DFT results

## Ta₃Ga [Pmmn, orthorhombic]
r2SCAN meta-GGA results
E_f: -0.04 eV per atom

## WIr₂Ni [P4/mmm, tetragonal]
DFT (PBEsol) results
C13: 261.1 GPa
C33: 507.6 GPa
C44: 158.2 GPa
Poisson's ratio from the Hill-averaged bulk and shear moduli: 0.307
speed of sound (longitudinal, polycrystalline): 5.293 km s⁻¹
isotropic aggregate V_S: 2.793 km s⁻¹

## MnZnGe [I4/mmm, tetragonal]
r2SCAN meta-GGA results
crystallographic density D_x: 7.252 g/cm³
mean nearest-neighbour distance: 2.529 angstrom
avg. distance from Zn to its 9 NNs: 2.668 angstrom

## ZnHgC4N4Se3S [P1]
DFT (PBEsol) results
V/N: 21.8 Å^3/atom

## Mo₃SnS₆Se₂ [P3m1, trigonal]
r2SCAN+D3(BJ) results
E_f: -0.72 eV per atom

## TiSiC₂ [Pmc2₁, orthorhombic]
r2SCAN meta-GGA results
hole effective mass m_h* harmonically averaged over directions: 0.535 m0

## BaSr₂MgTe₄ [P2/m, monoclinic]
DFT (PBEsol) results
low-frequency dielectric constant: 22.8

## ZnSiBi₂ [I-42d, tetragonal]
vdW-DF-cx results
near-Fermi-level density of states (DOS, window half-width ≈ 0.2 eV): 0.055 states/eV per atom